BiSbTe3 in R3m was studied in LDA, where its formation energy equals 0.00 eV/atom. Within LDA, FeCo2Si6 in No. 164 (remark: doubtful: it includes the strain energy of another functional's geometry) is found to have a formation energy of -0.55 eV/atom. Within r2SCAN+D3(BJ)-ATM+SOC, Sn3S5Se in P3m1 (remark: doubtful: it includes the strain energy of another functional's geometry) is found to have a formation energy of -0.55 eV/atom. Pb2SSeTe2 in No. 12 was studied in rSCAN (remark: doubtful: it includes the strain energy of another functional's geometry), where its formation energy equals -0.10 eV/atom. RbCd2AsS in No. 119 was studied in PBE, where its formation energy equals -0.48 eV/atom. Within PBEsol, Li4Au2GaPb in R3m is found to have a formation energy of -0.45 eV/atom. Within SevenNet-l3i5 (machine-learned potential), H2TaNbS6 in No. 146 (remark: doubtful: it includes the strain energy of another functional's geometry) is found to have a formation energy of -0.39 eV/atom. Cs2AuAlI6 in P4/mmm was studied in PET-OMat-S (machine-learned potential), where its formation energy equals -0.95 eV/atom. InGaAl2Se6 in No. 146 was studied in MACE-MPA-0 (machine-learned potential), where its formation energy equals -0.57 eV/atom. Sc6Se2Te7 in No. 12 was studied in rev-vdW-DF2, where its formation energy equals -1.30 eV/atom. Within LDA, ordered VSe0.75Te1.25 in No. 156 (remark: doubtful: it includes the strain energy of another functional's geometry) is found to have a formation energy of -0.43 eV/atom. Within PBE+U, ferrous selenate (FeSeO4) in No. 63 is found to have a formation energy of -1.34 eV/atom.